cubic Ag₂MoO₄ (Fd3̄m, #227) was studied in r²SCAN, where its phonon free energy at 50 K equals 51 meV per atom, its phonon free energy at 100 K equals 46 meV per atom, its phonon free energy at 200 K equals 26 meV per atom, its phonon free energy at 298 K equals -4 meV per atom, its phonon free energy at 600 K equals -131 meV per atom and its phonon free energy at 1000 K equals -357 meV per atom. monoclinic LuO₉P₃ (Cc, #9) was studied in r²SCAN, where its phonon free energy at 50 K equals 97 meV per atom, its phonon free energy at 100 K equals 95 meV per atom, its phonon free energy at 200 K equals 87 meV per atom, its phonon free energy at 298 K equals 72 meV per atom, its phonon free energy at 600 K equals -4 meV per atom and its phonon free energy at 1000 K equals -154 meV per atom. hexagonal AuSbYb (P6₃mc, #186) was studied in r²SCAN, where its phonon free energy at 50 K equals 13 meV per atom, its phonon free energy at 100 K equals 4 meV per atom, its phonon free energy at 200 K equals -32 meV per atom, its phonon free energy at 298 K equals -79 meV per atom, its phonon free energy at 600 K equals -268 meV per atom and its phonon free energy at 1000 K equals -579 meV per atom. TlCuZrSe3 (Cmcm) was studied in r²SCAN, where its phonon free energy at 50 K equals 21 meV per atom, its phonon free energy at 100 K equals 14 meV per atom, its phonon free energy at 200 K equals -14 meV per atom, its phonon free energy at 298 K equals -54 meV per atom, its phonon free energy at 600 K equals -219 meV per atom and its phonon free energy at 1000 K equals -498 meV per atom. PdSb2O6 (P42/mnm) was studied in r²SCAN, where its phonon free energy at 50 K equals 70 meV per atom, its phonon free energy at 100 K equals 68 meV per atom, its phonon free energy at 200 K equals 60 meV per atom, its phonon free energy at 298 K equals 45 meV per atom, its phonon free energy at 600 K equals -37 meV per atom and its phonon free energy at 1000 K equals -200 meV per atom. rhombohedral Ce₃LiNa₄Se₈ (R3̄m, #166) was studied in r2SCAN+rVV10, where its phonon free energy at 50 K equals 22 meV per atom, its phonon free energy at 100 K equals 17 meV per atom, its phonon free energy at 200 K equals -8 meV per atom, its phonon free energy at 298 K equals -44 meV per atom, its phonon free energy at 600 K equals -199 meV per atom and its phonon free energy at 1000 K equals -465 meV per atom. Within r²SCAN, monoclinic FO₄VZr (C2/m, #12) is found to have a phonon free energy at 50 K of 71 meV per atom, a phonon free energy at 100 K of 69 meV per atom, a phonon free energy at 200 K of 60 meV per atom, a phonon free energy at 298 K of 44 meV per atom, a phonon free energy at 600 K of -43 meV per atom and a phonon free energy at 1000 K of -211 meV per atom. Within r²SCAN, monoclinic Ba₂O₆PrRu (C2/m, #12) is found to have a phonon free energy at 50 K of 51 meV per atom, a phonon free energy at 100 K of 48 meV per atom, a phonon free energy at 200 K of 33 meV per atom, a phonon free energy at 298 K of 10 meV per atom, a phonon free energy at 600 K of -100 meV per atom and a phonon free energy at 1000 K of -303 meV per atom.